{"compound": "amorphous Ga2O3", "system": "reaction Ga-O + H2 → Ga-H + H-O of one molecule with one Ga-O bond, at one 1.87 Å bond picked as typical, with the attacked Ga bonded to 4 O, and the leaving O to 3 Ga at angles of 111° and 121° to the bond", "method": "r2SCAN+rVV10", "remark": "this method missed its lab check on reaction energies; a learned potential made the glass; other bonds change too; the search is unsure in glasses with a metal; reducing the cations instead may be far more favourable", "reaction energy (from the free gas and the empty glass, negative if favourable) [eV]": 1.18}
{"compound": "non-crystalline InGaZnO₄", "system": "reaction Zn-O + CH3OH → Zn-OCH3 + H-O of one molecule with one Zn-O bond, one reaction site selected for a low transition state, bond length 2.05 Å, 4 O on the attacked Zn, 2 Ga and 2 Zn on the leaving O, angles to that bond at O of 99°, 113° and 126°", "method": "rev-vdW-DF2 on r2SCAN+rVV10 geometries", "remark": "the same calculation in r2SCAN+rVV10 missed its lab check on reaction energies; a learned potential made the glass; other bonds change too; the search is unsure in glasses with a metal; the molecule falls apart with no barrier", "reaction energy (from the free gas and the empty glass, negative if favourable) [eV]": 0.92}
{"compound": "elementary step Al(C₂H₅)F* + * → Al(C₂H₅)* + F* on Ni₂Al₃(101̄1) with Al termination", "method": "r2SCAN+rVV10//rev-vdW-DF2", "remark": "this method puts whole depositions too far uphill", "reaction energy (each species adsorbed separately) [eV]": -0.26}
{"compound": "pristine In₀.₅Ga₀.₅As(110)", "system": "etch step (*As)(*Br)GaBr2 → the surface without it + GaBr3(g) (GaBr3 leaving; once the site has reacted with 3 Br2), 1.46 nm² slab model", "method": "rev-vdW-DF2//r2SCAN+rVV10", "remark": "not checked against measurements; the alloy is an ordered stand-in", "reaction energy (to the separated products) [eV]": 0.98}
{"compound": "CH₃OH + I → CH₃O + HI reaction with all species adsorbed on Mo(111)", "method": "optB88-vdW//rev-vdW-DF2", "remark": "not checked against measurements", "reaction energy (each species adsorbed separately) [eV]": 1.32}
{"compound": "the reaction Mo(NH3)P(PF3)2* → MoP(PF3)2* + NH3* on Mo/N-terminated β-Mo2N(001)", "method": "rev-vdW-DF2", "remark": "this method puts whole depositions too far uphill; the program warned about an electronic state", "reaction energy (each species adsorbed separately) [eV]": 0.23}
{"compound": "β-Si3N4(0001) with 6.0 NH2 and 6.0 NH per nm²", "system": "etch step (*N)2(*NH)SiF + HF(g) + H2O(g) → (*N)2SiF2···*NH2 + H2O(g) (HF adding across the Si-N back bond (to *NH), with H2O as the proton's relay; biaxially strained by -4%), 1.38 nm² cell", "method": "r2SCAN+rVV10", "remark": "not checked against measurements; other bonds change too", "reaction energy (from the separated reactants to the separated products) [eV]": 0.22, "reaction energy (from the separated reactants to the adsorbed products, before desorption) [eV]": -0.24, "desorption energy of the gaseous product [eV]": 0.46}
{"compound": "CH₃N(CH₂)CH₂CH(CH₃)O(ads) → CH₃NCH₂CH(CH₃)O(ads) + CH₂(ads) on Al/Cu-terminated θ CuAl₂(101)", "method": "r2SCAN+rVV10//rev-vdW-DF2", "remark": "not checked against measurements; the surface itself rearranges", "reaction energy (each species adsorbed separately) [eV]": -0.51}
{"compound": "α-cristobalite SiO₂(101) with single silanols (one OH per surface Si) at 4.9 per nm²", "system": "reaction O-GaMe2* + O3 → O-GaMe(OOOMe)* (oxidant's insertion; following O-H* + GaMe3 → O-GaMe2* + CH4; the grafted Ga is bonded to one O and one OH of the surface), lateral cell area of 1.63 nm²", "method": "HSE06-D3(BJ)//r2SCAN+rVV10", "remark": "not checked against measurements", "reaction energy (from the separated reactants to the product) [eV]": -2.97, "reaction energy (from the separated reactants to the product, at the best site found) [eV]": -3.09}
{"compound": "reaction Al(CH3CH(CH2)CH3)(Me-amd)* → Al(CH3CH(CH2)CH3)* + Me-amd* on Al-terminated NiAl(100)", "system": "Me-amd: N,N'-dimethylacetamidinate", "method": "optB88-vdW//rev-vdW-DF2", "remark": "this method puts whole depositions too far uphill", "reaction energy (each species adsorbed separately) [eV]": -0.19}
{"compound": "the reaction SiH3SiH2* → SiH3* + SiH2* on Si-terminated Mo3Si(110) precovered with 14.8 Si per nm²", "system": "1.35 nm² cell", "method": "RPBE//rev-vdW-DF2", "remark": "not checked against measurements; the surface itself rearranges; an adsorbed state may be short-lived; the layer has a lower arrangement that the search missed", "reaction energy (each species adsorbed separately) [eV]": -0.48}
{"compound": "elementary step CHNH* → CNH* + H* on D0₂₃-type ZrAl₃(110) with Al termination", "method": "rev-vdW-DF2", "remark": "not checked against measurements", "reaction energy (each species adsorbed separately) [eV]": 0.75}
{"compound": "(101̄0)-oriented GaN with one Ga–OH bond per surface Ga and one N–H bond per surface N", "system": "etch step *NH + HI(g) → I (on 1 Ga) + *NH-H (HI splitting its H-I bond), 0.99 nm² slab model", "method": "HSE06-D3(BJ)//r2SCAN+rVV10", "remark": "not checked against measurements", "reaction energy (from the separated reactants to the product) [eV]": 0.74}
{"compound": "direct dissociation of CO* to adsorbed C and adsorbed O over Rh(100)", "method": "rev-vdW-DF2", "remark": "not checked against measurements", "reaction energy (each species adsorbed separately) [eV]": 0.24}
{"compound": "amorphous GeSe2", "system": "reaction Ge-Se + H2S → Ge-SH + H-Se of one molecule with one Ge-Se bond, at one 2.39 Å bond picked as typical, with the attacked Ge bonded to 4 Se, and the leaving Se to 1 Se and 1 Ge at an angle of 102° to the bond", "method": "r2SCAN on r2SCAN+rVV10 geometries", "remark": "the same calculation in r2SCAN+rVV10 missed its lab check on reaction energies; a learned potential made the glass; includes a lasting rearrangement of the glass", "reaction energy (from the free gas and the empty glass, negative if favourable) [eV]": 0.81}
{"compound": "otherwise clean Si(111)-2×2 with adatoms", "system": "reaction F* + H* → HF(g) (recombinative desorption) at an adatom and the nearest rest atom (Si-F and Si-H), 1.54 nm² cell", "method": "HSE06-D3(BJ)//r2SCAN+rVV10", "remark": "not checked against measurements", "reaction energy (to the separated products) [eV]": 2.89, "reaction energy (to the adsorbed products, before desorption) [eV]": 2.50, "desorption energy of the gaseous product [eV]": 0.39}